Computed values

DFT-LDA run on Ba2AuO2Cl [R-3m] (remark: doubtful) finished: hole effective mass (harmonic mean over directions) = 4.022 m_e
DFT (PBEsol) run on MgPb3SnTe5 [R3m] finished: hole effective mass (harmonic mean over directions) = 0.109 m_e
revTPSS run on Ag2CaGeCl6 [R3] (remark: doubtful) finished: hole effective mass (harmonic mean over directions) = 2.024 m_e
DFT (PBEsol) run on BaCa2I4Br2 [C2] finished: hole effective mass (harmonic mean over directions) = 1.860 m_e, G_VRH = 5.79 GPa, VRH Young's modulus = 15.80 GPa, largest normal-mode wavenumber at the simulation cell's Brillouin-zone center = 199.6 cm^-1, formation energy referenced to the P-31m phases of BaCa2Br6 and BaCa2I6 = 1.076 meV atom⁻¹, VRH Poisson's ratio = 0.363
r2SCAN meta-GGA run on CdHg3Zn2Se6 [P1] (remark: doubtful: the gap is so narrow that the bands may be inverted) finished: hole effective mass (harmonic mean over directions) = 0.082 m_e
DFT-LDA run on Sn7PbO12 [P1] finished: hole effective mass (harmonic mean over directions) = 1.187 m_e
DFT (PBEsol) run on LaY2Tl3S3TeSe2 [Cm] finished: hole effective mass (harmonic mean over directions) = 0.351 m_e, G_VRH = 21.15 GPa, VRH Young's modulus = 54.18 GPa, largest normal-mode wavenumber at the simulation cell's Brillouin-zone center = 232.1 cm^-1, formation energy referenced to the Cm phases of La3Tl3S3TeSe2 and Y3Tl3S3TeSe2 = 5.544 meV atom⁻¹, VRH Poisson's ratio = 0.281
DFT (PBEsol) run on CsSrBiBr6 [P312] (remark: doubtful) finished: hole effective mass (harmonic mean over directions) = 6.655 m_e